Within r2SCAN+rVV10, polar o-Hf0.5Zr0.5O2 with 6.25% of the cations replaced by Ba and 3.12% of the O sites left vacant as compensation ((001) film with ε_xx = ε_yy = +2% in the film plane, one quasirandom Hf15Zr15Ba2O62 supercell, monodomain, index 1 for the long axis, index 3 for the polarization direction relative to fluorite) (remark: not checked against measurements) is found to have an e33 of -2.16 C m⁻², an e31 of -2.97 C m⁻², an e32 of -2.49 C m⁻², an e15 of -0.70 C m⁻² and an e24 of 0.25 C m⁻².
A F-for-O substitution (F_O) in alpha-Al2O3 (charge 0, spin 1/2, about C2 symmetry, nucleus: Al with 6 O at 1.86 to 1.99 Å, 3.51 Å from the atom with the most spin, mean of 2 alike) was studied in DFT-HSE06 (remark: this charge is never the stable one; the isotropic part lacks core polarization), where its smallest-magnitude principal component of A(²⁷Al) equals 17.9 MHz, its intermediate-magnitude principal value of the ²⁷Al hyperfine tensor equals 18.0 MHz and its largest-magnitude principal value of the ²⁷Al hyperfine tensor equals 19.8 MHz.
the electron-impact fragmentation of ZrOF gas into the cation ZrO⁺ and the atomic anion F⁻ was studied in CCSD(T)//ωB97X-D3(BJ) (remark: not checked against measurements), where its thermochemical threshold E_th(0 K) equals 9.80 eV.
Within PBE0-D3(BJ), the gas-phase reaction HfCl(OMe)3 → Hf(OMe)3 + Cl is found to have a r(Hf-Cl), leaving ligand, reactant geometry of 2.370 Å, a total Mayer-Wiberg bond order to the leaving ligand of 0.88, a reciprocal of the compliance constant of the bond that breaks of 212 N/m, a net Bader charge on the leaving group in the reactant of -0.70 e and an electronic dissociation energy to unrelaxed fragments of 539 kJ mol⁻¹.
A Cl atom (in Cl2Sn; bonded to Sn, and to Si of the surface; one of 2 alike) of reacted SnCl4 (split into Cl2Sn (on Si) and 2 × Cl (on Si)) on clean Si(100)-p(2×2) with buckled dimers (adsorption density 0.85 nm⁻²) was studied in r2SCAN ΔSCF on r2SCAN+rVV10 geometries (remark: not checked against measurements; other products may be lower), where its Cl 2p3/2 core-electron binding energy shift (ΔCEBE) relative to Cl bound to Sn in an isolated SnCl4 molecule equals -2.01 eV, its ΔBE_initial(Cl 2p3/2) vs. Cl bonded to Sn in SnCl4(g) equals 0.21 eV and its core-hole screening part of the Cl 2p3/2 CLS relative to Cl bonded to Sn in an isolated SnCl4 molecule equals -2.22 eV.
Al2O3/Al0.25Ga0.75N(0001) interface with a nearby oxygen vacancy (amorphous Al2O3 on Al0.25Ga0.75N(0001) (Ga face), interface no. 1, 3.6 Å from the interface into the Al2O3, site with 3 Al nearest neighbours) was studied in HISS (remark: one site in one model; includes a wider rearrangement of the stack; not converged with the cell's size; a lower structure may be missing; the same calculation in HSE06 missed its lab check), where its spacing of the (q/q−1) and (q+1/q) charge transition levels, U_eff = ε(q/q−1) − ε(q+1/q), at q = +1 equals 0.03 eV.
Within a mean-field microkinetic model on RPBE//rev-vdW-DF2 (worse than guessing on published processes), thermal ALD of NiSi on Ni/Si-terminated NiSi(111) from Ni(dmap)2, then SiH4 (doses: 10 Pa for 2 s then 100 Pa for 10 s, with 5 s purges, dmap: 1-dimethylamino-2-propoxide) (remark: this model missed its lab check; the precursor already loosens a ligand as it lands; the model has no sink for the precursor's carbon, so any that stays limits growth; saturation is unsure, as dense layers rebuild the surface; no growth of NiSi, with solid SiO2 favoured; that may be false, as this functional puts deposition too far uphill) is found to have a net number of Ni atoms deposited per unit area per cycle at 100 °C of 0.00 atoms/nm² and a net number of Si atoms deposited per unit area per cycle at 100 °C of 0.00 atoms/nm².
Within DFT-r2SCAN, a Ti-for-Al substitution (Ti_Al) in YAl3N4 (space group Cm) (alloy with ordered site occupancy, 2a crystallographic site with 4 adjacent nitrogen atoms, 1.95 Å away on average) is found to have a shortest Ti–N bond length, q = +1 of 1.86 Å and a displacement of Ti from the lattice site in charge state +1 of 0.10 Å.
The band of the antisymmetric C-H stretch of CH3 bonded to Si (6 modes per cell) at the reacting site after the step C-H* + SiMe3(NMe2) → C-SiMe3* + HNMe2 on hydrogen-terminated diamond (111) surface with one H on each surface C (in-plane cell area of 0.9 nm²) was studied in DFT-PBEsol (remark: the product may have lower forms), where its intensity-weighted band center in the harmonic approximation equals 3021 cm-1.
Within PBEsol on r2SCAN geometries, slip by 1/2[1-10] on the (111) plane in BN (space group F-43m) (cut through the narrowly spaced double layer, i.e. the glide set) (remark: not checked against measurements; the true top may lie between two points) is found to have an unstable stacking energy, atoms relaxed laterally as well as along the fault normal of 3596 mJ/m².
Within harmonic transition-state theory on RPBE//rev-vdW-DF2, the reaction Al(C2H5)2(Cp)* → Al(C2H5)(Cp)* + C2H5* on Al/Sc-terminated Al3Sc(111) (remark: the reactant is unbound in this method, so this means little) is found to have a log10 of the forward rate coefficient in s⁻¹ at 200 °C of 10.9, a log10 of the forward rate coefficient in s⁻¹ at 300 °C of 11.3 and a log10 of the forward rate coefficient in s⁻¹ at 400 °C of 11.6.
the reaction Ti(N(CH3)2)2Cl* → Ti(N(CH3)2)Cl* + N(CH3)2* on Al-terminated γ-TiAl(110) was studied in RPBE//rev-vdW-DF2 (remark: may include the slab's own magnetism), where its activation barrier relative to the adsorbed reactant equals 0.86 eV.
polar orthorhombic (Pca21) HfO2 ((001) film, +1% biaxial strain, single domain, axis 1 = long axis, axis 3 ∥ P (fluorite reference)) was studied in DFT (LDA) (remark: not checked against measurements), where its elastic constant C11 equals 392 GPa, its elastic constant C22 equals 410 GPa, its elastic constant C33 equals 385 GPa, its elastic constant C23 equals 131 GPa, its elastic constant C13 equals 120 GPa and its elastic constant C12 equals 147 GPa.
Within DFT-PBEsol, interstitial oxygen at the commensurate Ti(0001)/RuAl(110) interface (area per solute 1.26 nm², surface cell ratio 10:18, relative rotation 5.3°, residual Ti strain -2.2% / -4.2%) (remark: the same calculation in r2SCAN missed its lab check; an idealized interface, with no sites tried inside the Ti; a lower, rearranged form isn't counted; the conductor would break within itself first) is found to have a Rice-Wang change in work of separation per solute atom, solute on the Ti fracture surface (negative if embrittling) of -1.52 eV.
Within DFT-PBEsol, polar o-HfO2 with 6.25% of the cations replaced by Cd and 3.12% of the O sites left vacant as compensation (zero stress, single Hf30Cd2O62 SQS, single domain, axis 1 ∥ long axis, axis 3 ∥ P (fluorite reference)) (remark: not checked against measurements) is found to have an elastic constant C44 of 79 GPa, an elastic constant C55 of 78 GPa and an elastic constant C66 of 110 GPa.
Within DFT-r2SCAN, an In atom (bonded to 6 O; 2.74 Å from the defect) at interstitial H (charge -1; as a hydroxyl; nearest metals In at 2.3 Å, In at 2.6 Å, In at 2.7 Å, In at 2.8 Å and In at 3.0 Å) in amorphous form of In2O3 (remark: not checked against measurements; a learned potential made the glass; it may ionize in a larger cell; metals trap two of the electrons, and in HSE06 such forms are almost never as stable as charge +1; includes a lasting rearrangement of the glass; without the cell's charged background, about 0.2 eV higher per unit of positive charge; with the core hole its sign may differ) is found to have an In 1s XPS binding energy shift (initial-state approximation) referenced to the mean of all In sites in the defect-free film of -0.12 eV and an initial-state contribution to the In 1s binding energy shift, referenced to the same atom with no defect present of 0.23 eV.
Within RPBE//rev-vdW-DF2, an overlayer of SiF on Si-terminated HfSi(210) (b < c < a setting) (in-plane cell area 1.07 nm²) (remark: not checked against measurements; lies above a mixture of thinner and denser layers in rev-vdW-DF2) is found to have an average formation energy per adsorbate at a coverage of 1.9 nm⁻², relative to gas-phase HF, SiH4 and H2 of -0.85 eV and an average formation energy per adsorbate at a coverage of 5.6 nm⁻², relative to gas-phase HF, SiH4 and H2 of -0.99 eV.
Within r2SCAN+SOC + a Boltzmann size-effect model, YNi4B (space group P6/mmm) (averaged over orientations, single crystal with fully diffuse surfaces) (remark: not checked against measurements; its bulk resistivity comes from a calculation that missed its lab check) is found to have a 295 K resistivity of a square nanowire, 5 nm × 5 nm cross-section of 64.5 micro-ohm cm, a 295 K resistivity of a square nanowire, 10 nm × 10 nm cross-section of 43.3 micro-ohm cm, a 295 K resistivity of a square nanowire, 20 nm × 20 nm cross-section of 32.6 micro-ohm cm and a 295 K resistivity of a square nanowire, 50 nm × 50 nm cross-section of 26.4 micro-ohm cm.
Al2CuMg (space group Cmcm) was studied in TASK (remark: not checked against measurements), where its resistivity–mean free path product for transport along a, constant-λ approximation equals 11.8 ×10⁻¹⁶ Ω m², its product of bulk resistivity and electron mean free path for current along b, with constant mean free path equals 16.0 ×10⁻¹⁶ Ω m², its resistivity–mean free path product for transport along c, constant-λ approximation equals 10.2 ×10⁻¹⁶ Ω m² and its (ρ₀λ)_avg, average over transport directions, constant mean free path equals 12.2 ×10⁻¹⁶ Ω m².
Within transition-state theory on r2SCAN+rVV10 (no better than guessing on published processes), the initial uptake of tetrakis(dimethylamido)hafnium with no inhibitor on bare W(110) versus bare amorphous HfO2 (precursor at 10 Pa) (remark: this method missed its lab check on sticking probabilities; first steps on ideal surfaces, not a film's selectivity; one patch of a glass that a learned potential made; this approach missed its lab check on selectivity; uptake on W(110) may be too high; uptake on bare HfO2 may be too high) is found to have a log10 of the uptake rate on W(110) over that on bare HfO2 (150 °C) of 0.0, a log10 of the uptake rate on W(110) over that on bare HfO2 (250 °C) of 0.0 and a log10 of the uptake rate on W(110) over that on bare HfO2 (350 °C) of 0.0.
Within r2SCAN+rVV10, the reaction O-H* + HfCp(NMe2)3 → O-Hf(C5H5)(NMe2)2* + HNMe2 (HfCp(NMe2)3 = (cyclopentadienyl)tris(dimethylamido)hafnium) at a full inhibitor layer of pivalic acid (bound by tBuCOOH + OH* → C5H9O2* + H2O; 2.8 per nm²) on amorphous SiO2 with 4.1 OH per nm² (1.45 nm² cell) (remark: not checked against measurements; a spectator ligand has slipped on or left its metal; one patch of a glass that a learned potential made; the slab has a lower form) is found to have an E_TS relative to the separated reactants of 0.45 eV, an activation energy from the adsorbed state of 1.34 eV, a transition-state energy difference between the inhibited and uninhibited surfaces (inhibited − uninhibited, each at its best site) of 2.04 eV, a ΔE, separated reactants → adsorbed products of 0.16 eV and a ΔE_rxn (separated reactants → separated products) of -0.05 eV.
the Si adatom on Hf/Si-terminated C49 HfSi2(001) (ideal cut) was studied in r2SCAN + transition-state theory with r2SCAN vibrations (remark: this method missed its lab check on pure metals' adatoms; a lower path may exist; uses lower magnetic states in which it wasn't relaxed; this ideal face wouldn't be stable in equilibrium), where its log10 of the defect diffusivity perpendicular to [100] in cm²/s at 300 °C equals -15.9.
Within transition-state theory on HSE06-D3(BJ)//r2SCAN+rVV10, MoCl5 adsorbed on a full inhibitor layer of acetic acid (bound by AcOH + OH* → C2H3O2* + H2O; 3.9 per nm²), less one molecule per cell, on amorphous Ta2O5 with 4.7 OH per nm² (1.27 nm² cell) (remark: not checked against measurements; one patch of a glass that a learned potential made; the slab has a lower form; with estimated vibrations) is found to have an Arrhenius activation energy of molecular desorption at 400 °C of 1.82 eV, a log10(k_des/s⁻¹) for molecular desorption at 250 °C of -0.3, a log10(k_des/s⁻¹) for molecular desorption at 400 °C of 3.7 and a log10(k_des/s⁻¹) for molecular desorption at 550 °C of 6.1.
Within RPBE//r2SCAN+rVV10, Si0.5Ge0.5(100)-(2×1), with one H on each dimer atom, after replacing 4.9 H per nm² by Cl (surface area of 1.23 nm² per cell) (remark: one random arrangement of the alloy; r2SCAN+rVV10 missed its lab check on level shifts) is found to have a shift of the vacuum level from the unmodified surface, relative to the potential deep in the slab of 0.98 eV.
Within scalar-relativistic MP2, the isolated neutral N–Hg diatomic system (pair energy minus the sum of the isolated-atom energies, lowest state found) (remark: not checked against measurements) is found to have an interaction energy ΔE_int at 1.1 Å of 38.53 eV, an interaction energy ΔE_int at 1.2 Å of 23.78 eV, an interaction energy ΔE_int at 1.3 Å of 14.58 eV, an interaction energy ΔE_int at 1.4 Å of 8.923 eV, an interaction energy ΔE_int at 1.5 Å of 5.902 eV and an interaction energy ΔE_int at 1.6 Å of 3.584 eV.
the gas-phase dissociative ionization e⁻ + IrCp(CO)(NCMe) → IrCp(CO)⁺ + MeCN + 2 e⁻ (NCMe: acetonitrile) was studied in PBE0-D3(BJ)//ωB97X-D3(BJ) (remark: not checked against measurements), where its thermochemical threshold E_th(0 K) equals 8.67 eV.
solid W(C5Me5)(CF3)(CO)3 (CF3 has SMILES F[C-](F)F) (molecular crystal, space group Pna21, 4 formula units per primitive cell) was studied in rev-vdW-DF2, where its mean W-C bond length equals 2.223 Å, its shortest intermolecular C···H distance equals 2.79 Å, its intermolecular d_min(C···C) equals 3.36 Å and its shortest intermolecular F···H distance equals 2.52 Å.
Within B2GP-PLYP-D3(BJ)//ωB97X-D3(BJ), the gas-phase dissociative ionization e⁻ + GeF4(OMe2) → GeF4⁺ + Me2O + 2 e⁻ (remark: not checked against measurements) is found to have a thermochemical threshold E_th(0 K) of 15.40 eV.
Within r2SCAN-D4/SMD//B3LYP-D4, the aqueous cleavage of the Si-O bond of Si(CH3)3-OSi(OH)3 (a cluster model of a silylated oxide or low-k film) by water (helped by F⁻) (reactants plus 3 explicit H2O, etchant conc. 1 M, direct non-adduct route) (remark: this method missed its lab check) is found to have an effective activation Gibbs energy at 25 °C (maximum rise above the lowest preceding minimum, reactants included) of 109.4 kJ mol⁻¹ and a decadic logarithm of the Eyring–Polanyi rate per bond in s⁻¹ at 25 °C with etchant at 1 mol dm⁻³ of -6.4.
the transition state of the gas-phase oxidative addition Ru(CO)3 + NH3 → RuH(NH2)(CO)3 (singlet path) was studied in ωB97X-D3(BJ), where its abs(ν_imag) equals 1181 cm-1 and its net Hirshfeld charge on the first reactant moiety equals 0.08 e.
adsorbed CHCC on Si-terminated NiSi2(111) was studied in RPBE//rev-vdW-DF2 (remark: the same calculation in rev-vdW-DF2 missed its lab check), where its formation energy relative to CH4(g) and H2(g) equals 6.17 eV.
the gas-phase dissociative ionization e⁻ + IrO2I2 → IrOI2 + O⁺ + 2 e⁻ was studied in PBE0-D3(BJ)//ωB97X-D3(BJ) (remark: not checked against measurements), where its thermochemical threshold E_th(0 K) equals 17.21 eV.